DFT results

| compound | case | theory | remark | result |
|---|---|---|---|---|
| nitrogen at the coincidence-lattice interface of copper (111) with the titanium-terminated (111) face of TiN | areal solute density 1/0.66 nm⁻², commensurate 4:3 surface cells, θ = 30°, ε(TiN) = -2.4%, -2.4% | RPBE | not checked against measurements; an idealized interface, with no sites tried inside the TiN | solute binding energy at the most stable site relative to an interstitial site in bulk Cu, negative if bound -2.90 eV |
| C at the Σ17 (410)[001] symmetric tilt grain boundary in fcc Cu | most stable interstitial site, one solute atom per 0.79 nm² | r2SCAN | this method missed its lab check | solute segregation energy, referenced to an interstitial site in bulk Cu (negative values favour segregation) -1.00 eV |
| N at the coherent Cu(111)–2 ML h-BN interface | areal solute density 1/0.66 nm⁻², commensurate 1:1 surface cells, θ = 0°, ε(BN) = 0.7%, 0.7% | r2SCAN+rVV10 | not checked against measurements; an idealized interface, with no sites tried inside the BN | solute binding energy at the most stable site relative to an interstitial site in bulk Cu, negative if bound -0.81 eV |
| oxygen at the coincidence-site-lattice interface between copper (111) and tantalum-terminated rock-salt TaN(111) | most stable interstitial configuration, interfacial area of 0.72 nm² per solute, 13:9 surface-cell matching, rotated 13.9°, strains of -2.3% and -2.3% applied to TaN | r2SCAN | not checked against measurements; an idealized interface, with no sites tried inside the TaN; the partner has distorted | solute segregation energy, referenced to an interstitial site in bulk Cu (negative values favour segregation) -2.95 eV |
| H solute at the CSL-matched Cu(111)‖Ru(0001) interface | 1 solute per 0.72 nm², 13:12 surface unit cell match, twist angle 16.1°, Ru strain -2.7% and -2.7% | RPBE | not checked against measurements; an idealized interface, with no sites tried inside the Ru | solute binding energy at the most stable site relative to an interstitial site in bulk Cu, negative if bound -0.40 eV |
| H at the coincidence interface of Cu(111) with two sheets of graphene | most stable interstitial site, one solute atom per 0.66 nm², matched at 12:13 surface cells, rotated by 16.1°, graphene strained by -1.5% and -1.5% | r2SCAN+rVV10 | not checked against measurements; an idealized interface, with no sites tried inside the graphene | solute segregation energy, referenced to an interstitial site in bulk Cu (negative values favour segregation) -0.68 eV |
| H at the coincidence interface of Cu(111) with Al-terminated wurtzite AlN(0001) | one solute atom per 0.72 nm², matched at 13:9 surface cells, rotated by 13.9°, AlN strained by -2.2% and -2.2% | RPBE | not checked against measurements; an idealized interface, with no sites tried inside the AlN | solute binding energy at the most stable site relative to an interstitial site in bulk Cu, negative if bound -0.29 eV |
| O at the Cu(111)/C-terminated 3C-SiC(1̄1̄1̄) coincidence interface | areal solute density 1/0.72 nm⁻², commensurate 13:9 surface cells, θ = 13.9°, ε(SiC) = -1.4%, -1.4% | PBEsol | not checked against measurements; an idealized interface, with no sites tried inside the SiC | solute binding energy at the most stable site relative to an interstitial site in bulk Cu, negative if bound -1.13 eV |
| C at the coincidence-site-lattice (CSL) interface of Cu(111) and trigonal Ta₂N(0001) with Ta termination | substitutional solute on the Cu sublattice at 0.2 Å from the interfacial plane, 0.72 nm² per solute, 13:9 supercell matching, rotation 13.9°, in-plane strain in Ta₂N of -1.2% and -1.2% | r2SCAN | not checked against measurements; an idealized interface, with no sites tried inside the Ta2N; the solute relaxes over 1 Å off that site | solute segregation energy, referenced to an interstitial site in bulk Cu (negative values favour segregation) -1.41 eV |
| O at the coincidence interface of Cu(111) with Al-terminated α-Al2O3(0001) | one solute atom per 0.72 nm², matched at 13:4 surface cells, rotated by 13.9°, Al2O3 strained by -4.2% and -4.2% | PBEsol | not checked against measurements; an idealized interface, with no sites tried inside the Al2O3; the cell's two interfaces act on each other across the thin layer | solute binding energy at the most stable site relative to an interstitial site in bulk Cu, negative if bound -2.58 eV |